Simulation summary

amorphous SiO$_{2}$ surface bearing 4.1 OH groups per nm², reaction [C4H7O2]* + HfCl4 → Cl* + [C4H7O2]HfCl3 at a full inhibitor layer of butanoic acid (bound by nPrCOOH + OH* → C4H7O2* + H2O; 3.4 per nm²), less one molecule per cell,, 1.45 nm² cell, gas at 10 Pa by transition-state theory on r2SCAN+rVV10 (remark: not checked against measurements; a higher saddle may lie on the way; an unconfirmed saddle; one patch of a glass that a learned potential made; the separated products may be too high; the slab has a lower form; with estimated vibrations) -> log10(r$_{net}$ / s⁻¹) per site at 150 °C, competing reactions neglected -10.0, log10(r$_{net}$ / s⁻¹) per site at 250 °C, competing reactions neglected -5.5, log10(r$_{net}$ / s⁻¹) per site at 350 °C, competing reactions neglected -2.5